First-principles data

With MS-B86bl, we obtain for TiVPtTe₆ in No. 8 a density of states within about 0.2 eV of the Fermi energy of 0.316 states/eV per atom, a spin polarisation near the Fermi level of 15.85 % and a maximum local spin moment of 1.792 Bohr magnetons.

Calculations on PtSiCSn in No. 25 with PBEsol yield a density of states within about 0.2 eV of the Fermi energy of 0.323 states/eV per atom.